First-principles data

[HSE06] triclinic GaSiO3 [P1, triclinic]: theoretical Eg^dir = 4.64 eV
[HSE06] rhombohedral Ga2BaSb2O7 [R32, rhombohedral]: theoretical Eg^dir = 4.69 eV, density ρ = 4.80 g cm⁻³, energy relative to competing phases = -4 meV per atom
[r2SCAN+rVV10] cubic BeZn3Te4 [P-43m, cubic]: theoretical Eg^dir = 2.33 eV
[HSE06] rhombohedral IrLa6O12 [R-3, rhombohedral]: theoretical Eg^dir = 2.29 eV, theoretical band gap in the presence of spin-orbit coupling = 2.08 eV
[r2SCANh] MgHgTe2 [I-42d]: theoretical Eg^dir = 1.70 eV, theoretical band gap in the presence of spin-orbit coupling = 1.44 eV, density ρ = 5.78 g cm⁻³, energy relative to competing phases = 11 meV per atom
[HSE06] CaBeTe2 [I-42d]: theoretical Eg^dir = 2.49 eV, theoretical band gap in the presence of spin-orbit coupling = 2.38 eV
[HSE06] rhombohedral ScSbTe3 [R3m, rhombohedral]: theoretical Eg^dir = 1.01 eV
[HSE06] tetragonal ZnMg3S4 [I-42m, tetragonal]: theoretical Eg^dir = 4.20 eV